DFT results

Compound	Symmetry	System	experiment	Functional	Remark	Surface energy per unit area [J m⁻²]
orthorhombic NiGe	Pnma	(001) face, 5.7 Å slab	-	DFT (PBEsol)	-	1.61
Hf3As2S3	P-62m	(10-10) face, 18.6 Å slab	-	PW91	doubtful: it includes the strain energy of another functional's geometry	1.39
L12 TiCo3	-	(111) face, 4.1 Å slab	-	PET-OMat-S (machine-learned potential)	-	2.18
Cs2TiCl4Br2	Imm2	(110) surface, 18.0 Å film	-	DFT (PBE)	doubtful: it includes the strain energy of another functional's geometry	0.04
RuPdNiSi6	I4mm	(100) face, 5.9 Å slab	-	DFT (PBE)	-	1.19
Ga3B2As4Sb	R3m	(11-20) face, 7.7 Å slab	-	AM05	doubtful: it includes the strain energy of another functional's geometry	0.33
orthorhombic Ca2Sn	-	(001) face, 14.4 Å slab	-	DFT (r2SCAN)	doubtful: it includes the strain energy of another functional's geometry	1.10
B33 ZrNi	Cmcm	(001) face, 12.2 Å slab	-	DFT (r2SCAN)	doubtful: it includes the strain energy of another functional's geometry	2.04
MnP-type NiSi	Pnma	(001) surface, 8.4 Å film	-	PET-OMat-S (machine-learned potential)	-	1.81
TiNbP2	Imm2	(100) face, 5.0 Å slab	-	DFT (PBEsol)	doubtful: it includes the strain energy of another functional's geometry	2.55
rock-salt MnO	Fm-3m	(110) surface, 9.4 Å film	-	DFT (PBE)	not the ground state	1.11
Cu2TlSe2	I4/mmm	(101) face, 3.7 Å slab	-	DFT (PBEsol)	-	0.37
GaAlS3	Cc	(010) face, 9.6 Å slab	-	DFT (r2SCAN)	-	0.56
alpha-Pt2Si	-	(100) face, 7.9 Å slab	-	DFT (PBEsol)	-	1.86
ε-Ag3Sn	Pmmn	(100) surface, 4.8 Å film	-	MACE-MPA-0 (machine-learned potential)	-	0.55
Heusler MnRh2Ge	-	(110) face, 4.3 Å slab	-	DFT (PBEsol)	-	1.71
PbSiGe2	P3m1	(11-20) face, 6.3 Å slab	-	DFT (PBEsol)	-	0.70
BaCu	P63/mmc	(10-10) face, 7.7 Å slab	-	DFT (PBE)	-	0.57
Ti2AgCu	P4mm	(110) face, 8.9 Å slab	-	DFT (PBE)	doubtful: it includes the strain energy of another functional's geometry	1.67
ordered Mg0.25Cd0.25Zn0.5O	P3m1	(11-20) face, 5.0 Å slab	-	MACE-MPA-0 (machine-learned potential)	-	0.89
L10 NiZn	-	(110) face, 9.6 Å slab	-	PET-OMat-S (machine-learned potential)	-	1.59
GeSiO4	P21	(001) surface, 7.0 Å film	-	DFT (r2SCAN)	-	1.74
RuAg2	Fm-3m	(111) face, 10.8 Å slab	-	DFT (PBE)	-	0.81
zinc-blende GaAs	F-43m	(110) face, 8.2 Å slab	surface energy 0.86 J/m² (zinc-blende, (110) face)	DFT (r2SCAN)	doubtful: it includes the strain energy of another functional's geometry	0.71
Pb6S3SeTe2	P2/m	(110) face, 3.8 Å slab	-	PET-OMat-S (machine-learned potential)	-	0.36
HfWVC3	P3m1	(11-20) surface, 6.3 Å film	-	DFT (PBE)	-	2.77
In3GaSb4	Cm	(010) surface, 11.6 Å film	-	DFT (PBE)	-	0.36
trirutile MgTa2O6	-	(001) face, 4.6 Å slab	-	PET-MAD-S 1.6 (machine-learned potential)	-	2.86
PdNiGe2	Pmc21	(010) face, 12.0 Å slab	-	DFT (PBE)	doubtful: it includes the strain energy of another functional's geometry	1.36
rock-salt ScN	Fm-3m	(001) surface, 9.0 Å film	-	DFT (PBE)	-	1.18
TiTaC	Imma	(110) face, 8.7 Å slab	-	DFT (PBE)	doubtful: it includes the strain energy of another functional's geometry	2.15
InBi	P4/nmm	(100) surface, 12.4 Å film	-	WC	doubtful: it includes the strain energy of another functional's geometry	0.54